Compound	System	Functional	Remark	Result
gaseous GaOI	name: iodooxogallium	ωB97M-V//ωB97X-D3(BJ)	-	Ga(4s) character of the attached electron's orbital at the anion's equilibrium geometry 33 %; O(2p) character of the attached electron's orbital at the anion's equilibrium geometry 26 %; I(5p) character of the attached electron's orbital at the anion's equilibrium geometry 22 %; Ga(4p) character of the attached electron's orbital at the anion's equilibrium geometry 13 %; fraction of the excess-electron orbital not spanned by the occupied free-atom shells at the anion equilibrium geometry 7 %; √⟨r²⟩ of the excess-electron orbital at the anion's equilibrium structure 2.2 Å
missing oxygen atom in a low-density amorphous InGaZnO4 network of 5.53 g/cm³	mean over sites	r2SCAN	a learned potential made the glass; not checked against measurements; the RPA puts such levels lower in energy; some of its traps are shallow in r2SCAN, and may ionise in a larger cell	transition level ε(0/2+) measured down from the CBM -0.13 eV; E_C − ε(+2/0) after any downhill hop in each charge state -0.23 eV; ε(+2/0) referenced downward from E_CBM, both charge states constrained to one site -0.05 eV
In + In system (two neutral atoms in free space)	lowest electronic state found	scalar-relativistic r2SCAN	-	highest occupied molecular orbital energy at a separation of 2.4 Å -4.29 eV; highest occupied molecular orbital energy at a separation of 2.6 Å -4.11 eV
c-Si	Hf interstitial, charge +1, spin 3/2, about Td symmetry, nucleus: Si with 4 Si at 2.34 to 2.36 Å, 4.54 Å from the atom with the most spin, mean of 12 alike	DD-PBE0 on HSE06 geometries	the isotropic part lacks core polarization	²⁹Si isotropic hf coupling (A_xx + A_yy + A_zz)/3 -6.00 MHz; ²⁹Si anisotropic hyperfine parameter b (with A∥ = a + 2b) -0.09 MHz
the gas-phase reaction TaF4(SMe) → TaF4 + SMe	-	a collision-limit estimate on ωB97M(2)//PBE0-D3(BJ)	not checked against measurements	log10 of an upper bound on the high-pressure rate constant in s⁻¹ at 200 °C -16.5; log10 of an upper bound on the high-pressure rate constant in s⁻¹ at 300 °C -10.4; log10 of an upper bound on the high-pressure rate constant in s⁻¹ at 400 °C -6.1
one Ru atom on a free-standing octahedral (1T) HfSe2 monolayer missing one Se atom from the upper face and a nearest Se atom from the lower face	where it lands, in a periodic sheet of 46 atoms	HSE06+rVV10 on r2SCAN+rVV10 geometries	-	energy of the highest occupied state referenced to the atom-side vacuum level -6.06 eV; bottom empty electronic level, measured from the vacuum level on the side where the atom sits -4.66 eV
amorphous 2:1:1 indium-gallium-zinc oxide	O atom (bonded to 3 In and 1 Zn; 3.66 Å from the defect) at interstitial H (charge +1; as a hydroxyl; nearest metals In at 2.6 Å, Ga at 2.6 Å, In at 2.7 Å, Ga at 2.8 Å and In at 2.8 Å)	r2SCAN	such values missed their lab check; a learned potential made the glass	oxygen-17 quadrupolar coupling C_Q 2.26 MHz; asymmetry parameter η of the electric field gradient tensor 0.81
diamond (C)	substitutional F dopant	r2SCAN with HSE06 band edges	a lower state may be missing; the host's gap may be too narrow	transition level ε(0/+) measured from the VBM 1.19 eV; donor ionization energy (0/+) 4.11 eV